DFT results

According to HSE06, Al substituting for Ge in CaGeTe2 [Pm] (1 in 8) has a total magnetic moment per cell of 1 μ_B and a highest spin moment of any atom of 0.271 μ_B.
According to r2SCAN, a vanadium substitutional on Zn in ilmenite-type ZnTiO₃ (1/14 substitution) has a total magnetic moment per cell of 3 μ_B and a highest spin moment of any atom of 2.109 μ_B.
At the r2SCAN level, a neutral vacancy on the P sublattice (V_P) in GaBPAs [R3m] ((0001) biaxial strain ε = -1.2% (indexed on the ordered crystal's axes), 28 atoms per cell) shows a total magnetic moment per cell of 1 μ_B and a highest spin moment of any atom of 0.127 μ_B.
At the TASK level, a Sr substitutional on K (Sr_K) in K₃B₆O₁₀Br [R3m] (1/6 substitution) shows a total magnetic moment per cell of 1 μ_B and a highest spin moment of any atom of 0.219 μ_B.
At the r2SCAN level, a Ba substitutional on Cs (Ba_Cs) in Cs₂ThBr₅I [I4mm] (1/8 substitution) shows a total magnetic moment per cell of 1 μ_B and a highest spin moment of any atom of 0.233 μ_B.
According to PBEsol, a neutral Cl vacancy in BeCu2Cl4 [I-42m] (35-atom cell) has a total magnetic moment per cell of 0.998 μ_B and a highest spin moment of any atom of 0.127 μ_B.
At the DSH level, a vanadium substitutional on In in corundum-type In₂O₃ [R-3c] (1/16 substitution) shows a total magnetic moment per cell of 2 μ_B and a highest spin moment of any atom of 1.891 μ_B.
According to BEEF-vdW, a N substitutional on O (N_O) (6-fold site) in Cs₂CaCd₂O₄ [C2/m] (1/12 substitution) has a total magnetic moment per cell of 1 μ_B and a highest spin moment of any atom of 0.582 μ_B.
At the LDA level, Bi substituting for Te in NaGaTe2 [I-42d] (1 in 16) shows a total magnetic moment per cell of 0.994 μ_B and a highest spin moment of any atom of 0.654 μ_B.
According to LDA+U, a W substitutional on Y (W_Y) in fergusonite-type YVO₄ (1/4 substitution) has a total magnetic moment per cell of 3 μ_B and a highest spin moment of any atom of 1.058 μ_B.
At the r²SCAN+D3(BJ) level, a neutral vacancy on the O sublattice (v_O) (site 2 of 2) in Ca₅VO₆ [C2/m] (36-site supercell) (remark: not the ground state) shows a total magnetic moment per cell of 9 μ_B and a highest spin moment of any atom of 2.494 μ_B.
According to r²SCAN+rVV10, a Ni substitutional on Au (Ni_Au) (14-fold site) in Ca₄Au₃Sb [I4/mmm] (1/12 substitution) (remark: doubtful) has a total magnetic moment per cell of 0.614 μ_B.
According to PBEsol, a neutral vacancy on the Ba sublattice (V_Ba) (site 2 of 2) in BaSb [P-62m] (36-site supercell) (remark: doubtful) has a total magnetic moment per cell of 0.268 μ_B and a highest spin moment of any atom of 0.069 μ_B.
According to HLE16, a Bi substitutional on Te (Bi_Te) in ordered W₀.₅Mo₀.₅S₁.₅Te₀.₅ [R3m] (1/4 substitution) (remark: doubtful: the moment doesn't fit the electron count, so bands are partly filled on this k-mesh) has a total magnetic moment per cell of 0.751 μ_B and a highest spin moment of any atom of 0.230 μ_B.
According to mBEEF, a neutral Se-on-Pt antisite defect (Se_Pt) in a sheet of MnPt₂Se₆ (27-site supercell) has a total magnetic moment per cell of 9 μ_B and a highest spin moment of any atom of 3.411 μ_B.
According to PBEsol, a Ca substitutional on Sc (Ca_Sc) in Sr₂ScBiO₆ [P2₁/c] (1/4 substitution) has a total magnetic moment per cell of 0.998 μ_B and a highest spin moment of any atom of 0.059 μ_B.
At the r2SCAN level, a Ga substitutional on Si (Ga_Si) in SiC₂N₄ [Pn-3m] (1/8 substitution) shows a total magnetic moment per cell of 1 μ_B and a highest spin moment of any atom of 0.039 μ_B.
According to r²SCAN+rVV10, a Br substitutional on S (Br_S) in Sc₃CrS₆ [R-3] (with 16.7% bromine) has a total magnetic moment per cell of 4 μ_B and a highest spin moment of any atom of 3.474 μ_B.
At the r2SCAN level, a neutral vacancy on the Y sublattice (V_Y) in Y₂Sc₄AlN₇ [R-3m] (42-site supercell) (remark: doubtful) shows a total magnetic moment per cell of 0.199 μ_B and a highest spin moment of any atom of 0.044 μ_B.
At the TASK level, an Ag substitutional on Se (Ag_Se) (site 1 of 2) in epsilon-InSe (1/16 substitution) (remark: doubtful) shows a total magnetic moment per cell of 1 μ_B.
According to TASK, an Ir substitutional on Mg (Ir_Mg) in CaIrO3-type MgGeO₃ (1/6 substitution) has a total magnetic moment per cell of 1 μ_B and a highest spin moment of any atom of 0.779 μ_B.
According to r²SCAN+D3(BJ)-ATM, a Bi substitutional on Se (Bi_Se) (site 3 of 4) in ordered InTe₀.₃₇₅Se₀.₅S₀.₁₂₅ [P3m1] (1/12 substitution) (remark: doubtful: the moment doesn't fit the electron count, so bands are partly filled on this k-mesh) has a total magnetic moment per cell of 0.556 μ_B and a highest spin moment of any atom of 0.101 μ_B.
At the mBJ level, a Si substitutional on As (Si_As) in RaCd₂As₂ [P-3m1] (with 16.7% silicon) (remark: doubtful) shows a total magnetic moment per cell of 0.168 μ_B and a highest spin moment of any atom of 0.032 μ_B.
According to PBEsol+D3(BJ), a P substitutional on O (P_O) (site 1 of 3) in BiBO₃ [P2₁/c] (1/24 substitution) has a total magnetic moment per cell of 1 μ_B and a highest spin moment of any atom of 0.646 μ_B.